Simulation summary

compound	symmetry	theory	calculated Eg,dir − Eg (G0W0, no excitonic effects) [eV]
orthorhombic Mg2TeO5	Cmcm, No. 63	G₀W₀@r²SCAN	0.00
α-magnesium sesquicarbide	-	G₀W₀@r²SCAN	1.08
rhombohedral Bi3ScO6	R-3, No. 148	G₀W₀@r²SCAN	0.14
rhombohedral CdIn4P4Se	R3m, No. 160	G₀W₀@r²SCAN	0.00
β-potassium sulfate	-	G₀W₀@r²SCAN	0.00
ilmenite magnesium metastannate	-	G₀W₀@r²SCAN	0.22
monoclinic HfSe2Br2	C2/m, No. 12	G₀W₀@r²SCAN	0.02
rock-salt magnesium oxide	-	G₀W₀@r²SCAN	0.00
trigonal CaGe4O9	P321, No. 150	G₀W₀@r²SCAN	0.06
rhombohedral TlGe3SbTe5	R3m, No. 160	G₀W₀@r²SCAN	0.12
rhombohedral Mg(CH5N3)6(BH4)2	R-3, No. 148	G₀W₀@r²SCAN	0.13
trigonal Mo2SeS3	P3m1, No. 156	G₀W₀@r²SCAN	0.43